First-principles data

the dissociation step *CH$_{3}$C(O)$_{2}$CHC(CH$_{3}$)O → *CH$_{3}$C(CH)O + *CH$_{3}$C(O)O on the (211) facet of Ir was studied in harmonic transition-state theory on optB88-vdW//rev-vdW-DF2 (remark: the same calculation in rev-vdW-DF2 missed its lab check on barriers), where its log10 of the forward rate constant in s⁻¹ (200 °C) equals 11.0, its log10 of the forward rate constant in s⁻¹ (300 °C) equals 11.5, its log10 of the forward rate constant in s⁻¹ (400 °C) equals 11.8 and its log10 of the backward rate constant in s⁻¹ (300 °C, per site at unit coverages) equals -5.9. Within harmonic transition-state theory on r2SCAN+rVV10//rev-vdW-DF2, the reaction cyclo[CCHCHCH(O)CHCH]* → cyclo[CCCHCH(O)CHCH]* + H* on Ru(10-15) (remark: the same calculation in rev-vdW-DF2 missed its lab check on barriers) is found to have a log10 of the forward rate constant in s⁻¹ (200 °C) of 6.9, a log10 of the forward rate constant in s⁻¹ (300 °C) of 8.1, a log10 of the forward rate constant in s⁻¹ (400 °C) of 8.9 and a log10 of the backward rate constant in s⁻¹ (300 °C, per site at unit coverages) of 5.5. Within harmonic transition-state theory on RPBE//rev-vdW-DF2, acac ligand fragmentation (acac* → CH$_{3}$C(O)CHC(CH$_{2}$)O* + H*) on Rh(111) (acac: acetylacetonate) is found to have a log10 of the forward rate constant in s⁻¹ (200 °C) of 10.1, a log10 of the forward rate constant in s⁻¹ (300 °C) of 10.7, a log10 of the forward rate constant in s⁻¹ (400 °C) of 11.2 and a log10 of the backward rate constant in s⁻¹ (300 °C, per site at unit coverages) of 7.2. the reaction Ti(N(CH3)2)* → Ti* + N(CH3)2* on Si-terminated C54-TiSi2(111) was studied in harmonic transition-state theory on optB88-vdW//rev-vdW-DF2 (remark: the same calculation in rev-vdW-DF2 missed its lab check on barriers; the saddle has no imaginary mode on a rigid slab; the surface itself rearranges), where its log10 of the forward rate constant in s⁻¹ (200 °C) equals -1.4, its log10 of the forward rate constant in s⁻¹ (300 °C) equals 0.8, its log10 of the forward rate constant in s⁻¹ (400 °C) equals 2.3 and its log10 of the backward rate constant in s⁻¹ (300 °C, per site at unit coverages) equals 7.1. MoOCl$_{4}$(ads) → MoOCl$_{3}$(ads) + Cl(ads) on Mo(110) at a NH precoverage of 10.7 nm⁻² (1.12 nm² cell) was studied in harmonic transition-state theory on rev-vdW-DF2 (remark: this method missed its lab check on clean surfaces' barriers; the layer rearranges into a higher form than its reference, and a lower one may exist; may be too fast, as any rise to the separated fragments isn't counted), where its log10 of the forward rate constant in s⁻¹ (200 °C) equals 9.9, its log10 of the forward rate constant in s⁻¹ (300 °C) equals 10.3, its log10 of the forward rate constant in s⁻¹ (400 °C) equals 10.7 and its log10 of the reaction probability per collision from the gas (300 °C, if the layer doesn't block it) equals 0.0. the reaction MoH2Cp2* → MoHCp2* + H* on Si-terminated hexagonal MoSi2(10-11) was studied in harmonic transition-state theory on RPBE//rev-vdW-DF2, where its log10 of the forward rate constant in s⁻¹ (200 °C) equals 9.3, its log10 of the forward rate constant in s⁻¹ (300 °C) equals 9.8, its log10 of the forward rate constant in s⁻¹ (400 °C) equals 10.2 and its log10 of the reaction probability per collision from the gas (300 °C) equals -7.9. Within harmonic transition-state theory on optB88-vdW//rev-vdW-DF2, the surface reaction SiBr$_{2}$N(CH$_{3}$)$_{2}$(a) → SiBrN(CH$_{3}$)$_{2}$(a) + Br(a) on the Si termination of TiSi(210) (unit cell axes b < c < a) (remark: the same calculation in rev-vdW-DF2 missed its lab check on barriers) is found to have a log10 of the forward rate constant in s⁻¹ (200 °C) of 12.4, a log10 of the forward rate constant in s⁻¹ (300 °C) of 12.4, a log10 of the forward rate constant in s⁻¹ (400 °C) of 12.4 and a log10 of the backward rate constant in s⁻¹ (300 °C, per site at unit coverages) of 11.0. Within harmonic transition-state theory on r2SCAN+rVV10//rev-vdW-DF2, the reaction Al(acac)(CH3)* → Al(acac)* + CH3* on Al/Ir-terminated IrAl(110) (acac: acetylacetonate) (remark: the same calculation in rev-vdW-DF2 missed its lab check on barriers) is found to have a log10 of the forward rate constant in s⁻¹ (200 °C) of 6.2, a log10 of the forward rate constant in s⁻¹ (300 °C) of 7.8, a log10 of the forward rate constant in s⁻¹ (400 °C) of 8.9 and a log10 of the backward rate constant in s⁻¹ (300 °C, per site at unit coverages) of 7.4. Within harmonic transition-state theory on r2SCAN+rVV10//rev-vdW-DF2, splitting of chemisorbed SiHI$_{3}$ into adsorbed SiHI$_{2}$ and an iodine adatom on Si-terminated Mo$_{3}$Si(110) (remark: the same calculation in rev-vdW-DF2 missed its lab check on barriers; it probably has a faster way to split) is found to have a log10 of the forward rate constant in s⁻¹ (200 °C) of 9.2, a log10 of the forward rate constant in s⁻¹ (300 °C) of 9.7, a log10 of the forward rate constant in s⁻¹ (400 °C) of 10.1, a log10 of the backward rate constant in s⁻¹ (300 °C, per site at unit coverages) of 5.6 and a log10 of the reaction probability per collision from the gas (300 °C) of 0.0. the reaction TaF2* → TaF* + F* on Al-terminated Al3Ta(110) was studied in harmonic transition-state theory on rev-vdW-DF2 (remark: this method missed its lab check on barriers; DFT didn't follow the whole path), where its log10 of the forward rate constant in s⁻¹ (200 °C) equals 5.6, its log10 of the forward rate constant in s⁻¹ (300 °C) equals 6.8, its log10 of the forward rate constant in s⁻¹ (400 °C) equals 7.7 and its log10 of the backward rate constant in s⁻¹ (300 °C, per site at unit coverages) equals 9.0. the elementary step Al(CH$_{3}$)$_{3}$F* + * → Al(CH$_{3}$)$_{2}$F* + CH$_{3}$* on Al-terminated RuAl(100) was studied in harmonic transition-state theory on r2SCAN+rVV10//rev-vdW-DF2 (remark: the same calculation in rev-vdW-DF2 missed its lab check on barriers; the saddle has no imaginary mode on a rigid slab), where its log10 of the forward rate constant in s⁻¹ (200 °C) equals 10.8, its log10 of the forward rate constant in s⁻¹ (300 °C) equals 11.1, its log10 of the forward rate constant in s⁻¹ (400 °C) equals 11.3 and its log10 of the backward rate constant in s⁻¹ (300 °C, per site at unit coverages) equals 9.5. Within harmonic transition-state theory on RPBE//rev-vdW-DF2, *C$_{2}$H$_{5}$ → *CH$_{3}$CH + *H on theta-CuAl$_{2}$(001) (Al-terminated) is found to have a log10 of the forward rate constant in s⁻¹ (200 °C) of -3.3, a log10 of the forward rate constant in s⁻¹ (300 °C) of -0.5, a log10 of the forward rate constant in s⁻¹ (400 °C) of 1.5 and a log10 of the backward rate constant in s⁻¹ (300 °C, per site at unit coverages) of 0.7. decomposition of adsorbed CH3N(C)CH2CNC to adsorbed CH3N(C)CH2C and adsorbed CN on the Ni(111) surface was studied in harmonic transition-state theory on rev-vdW-DF2 (remark: this method missed its lab check on barriers), where its log10 of the forward rate constant in s⁻¹ (200 °C) equals 8.8, its log10 of the forward rate constant in s⁻¹ (300 °C) equals 9.6, its log10 of the forward rate constant in s⁻¹ (400 °C) equals 10.2 and its log10 of the backward rate constant in s⁻¹ (300 °C, per site at unit coverages) equals 5.6. Within harmonic transition-state theory on r2SCAN+rVV10//rev-vdW-DF2, the reaction Mo(NH3)(PF3)* → Mo(NH2)(PF3)* + H* on Mo/N-terminated β-Mo2N(001) (remark: the same calculation in rev-vdW-DF2 missed its lab check on barriers) is found to have a log10 of the forward rate constant in s⁻¹ (200 °C) of 5.2, a log10 of the forward rate constant in s⁻¹ (300 °C) of 6.4, a log10 of the forward rate constant in s⁻¹ (400 °C) of 7.3 and a log10 of the backward rate constant in s⁻¹ (300 °C, per site at unit coverages) of -3.6.